First-principles data

Q: What does HSE06+D3(BJ) give for InSbSSe2 in P3m1?
A: The calculated minimum direct energy gap is 0.721 eV, the hole effective mass (harmonic mean over directions) is 0.437 m0, the shear modulus (VRH average) is 19.85 GPa, the polycrystalline Young's modulus (Hill) is 51.89 GPa, the c11 is 94.79 GPa and the c12 is 41.90 GPa.

Task: estimate the HSE result for Mg6BeSe3Te4 in R3m.
Answer: calculated minimum direct energy gap 2.678 eV

Q: What does LDA+U give for Cd2MnI5Cl in Cm (-3% uniaxial strain along [100])?
A: The magnetic moment per atom is 0.56 μ_B/atom.

Task: estimate the r²SCAN+D3(BJ)-ATM result for SrCaAlNbO6 in F-43m (remark: doubtful: the cell and its end members may not have kept one structure).
Answer: energy of mixing ΔE_mix (reference states: Sr2AlNbO6 and Ca2AlNbO6, both in space group Fm-3m) 3.311 meV/atom

Q: What does GGA-PBEsol give for Al6P2AsSb3 in P3m1 (remark: doubtful: the gap is so narrow that the bands may be inverted)?
A: The hole effective mass (harmonic mean over directions) is 0.267 m0.

Task: estimate the r²SCAN result for the Ca-Cu-Au-Bi compound Ca6CuAu2Bi3 in Immm (remark: doubtful: the gap is so narrow that the bands may be crossed or inverted).
Answer: calculated Eg 0.07 eV

Q: What does HSE give for the strontium lead tin telluride SrPb2SnTe4 in P4/mmm?
A: The average electron effective mass is 0.14 m0.

Q: What does WC give for Ba4RhAsCl2 in P2/m?
A: The average electron effective mass is 0.42 m0.

Q: What does rMS-RPBEl give for the hafnium indium aluminum carbide Hf2InAlC in P4/mmm?
A: The N(E) within ~0.2 eV of EF is 0.566 states/eV per atom.

Task: estimate the r²SCAN result for Co4Ni4AsP3 in I4mm (at 2.5 GPa).
Answer: volume per atom 11.1 Å³ per atom

Task: estimate the vdW-DF3-opt1 result for the titanium niobium nitride Ti5NbN6 in P-3m1.
Answer: volume per atom 9.6 Å³ per atom

Task: estimate the GGA-PBEsol result for GaAlPSb in Pmm2 (+1% biaxial strain in the (010) plane).
Answer: E(ε) − E(0) 1.946 meV/atom and average in-plane stress (tensile positive) 1.333 GPa

Q: What does HSE give for TiTaMo6 in Amm2?
A: The θD^el is 403.4 K.

Task: estimate the GGA-PBEsol result for the Pd-Ag compound PdAg in C2/m.
Answer: minimum optical phonon frequency ω_min at the Γ point (imaginary modes negative) 88.25 cm^-1

Task: estimate the MACE-MPA-0+D3(BJ) (machine-learned potential) result for BaMgN12 in F222.
Answer: volume per atom 14.5 Å³ per atom

Q: What does MACE-MPA-0 (machine-learned potential) give for the titanium ruthenium silicide TiRu5Si4 in P4/mmm?
A: The shear modulus (VRH average) is 116.9 GPa, the polycrystalline Young's modulus (Hill) is 308.4 GPa, the c11 is 510.9 GPa, the c12 is 174.3 GPa, the c13 is 175.9 GPa and the c33 is 482.1 GPa.

Task: estimate the PET-OMat-S (machine-learned potential) result for La2SbSe in P4/mmm.
Answer: bulk modulus 60 GPa

Q: What does GGA-PBEsol give for the Fe-Ga compound FeGa in Cmcm (remark: not the ground state)?
A: The formation enthalpy is -0.03 eV atom⁻¹.

Q: What does Stillinger-Weber (force field) give for Cd4S2SeTe in P-4m2?
A: The c44 is 36.11 GPa, the Poisson's ratio νH in the Hill approximation is 0.259, the longitudinal wave velocity of the polycrystalline aggregate is 4.164 km/s, the isotropic aggregate VS is 2.375 km/s and the θD^el is 259.9 K.

Task: estimate the PBEsol+D4 result for GaB3N4 in P-43m.
Answer: static dielectric constant ε0 9.0

Task: estimate the PET-OMAD-S (machine-learned potential) result for TaTiSi2As2 in P4mm.
Answer: c44 94.66 GPa, Poisson's ratio νH in the Hill approximation 0.228, longitudinal wave velocity of the polycrystalline aggregate 5.917 km/s, isotropic aggregate VS 3.513 km/s and θD^el 463.7 K

Q: What does r²SCAN give for Al2BNP2 in Cm (remark: doubtful)?
A: The average electron effective mass is 0.32 m0.

Q: What does vdW-DF3-opt2 give for the Ti-Rh compound TiRh3 in Pm-3m (remark: without LO-TO splitting)?
A: The highest Γ-point phonon frequency is 224 cm^-1.

Task: estimate the N12 result for CaAl2B2O7 in R32.
Answer: formation enthalpy -2.90 eV atom⁻¹